Computed values

[r2SCAN molecular dynamics] GaP (space group F-43m), P PKA, PKA coordinated by 4 Ga, 144-atom supercell, 0 K, recoil about 3° off [110] and 33° from the direction to a bonded neighbor, impact parameter 0.2 Å with the P atom 3.9 Å ahead, single trajectory, PKA energy 15.7 eV: number of vacant Ga sites left = 0.00, number of vacant P sites left = 0.00, number of atoms left out of place (interstitial, shifted or on another element's site) = 2, number of atoms that took a like atom's site = 0.00, final distance of the struck atom from its site = 2.2 Å